compound; symmetry; method; remark; net magnetic moment [μB per atom]
Li2CrTiO4; Imma, #74; r2SCAN+rVV10; -; 0.25
YCuTe2; P3m1, #156; r2SCANh; -; 0.00
K4LiIO6; C2/m, #12; PBE; -; 0.00
Ti3CoB2; P3m1, #156; r2SCAN; -; 0.00
PbMg2F6; C2/m, #12; HSE06; -; 0.00
RaNd2FeO5; I4/mcm, #140; r2SCAN; "4f moments left out; the magnetic order is undecided"; 0.44
HfMoO4(SeO3); P3, #143; r2SCAN; -; 0.00
K2OsF6; P-3m1, #164; r2SCAN+rVV10; -; 0.00